First-principles data

1. Al3Pd7 in C2/m: GGA-PBEsol (remark: without LO-TO splitting) top zone-centre optical mode 317 cm^-1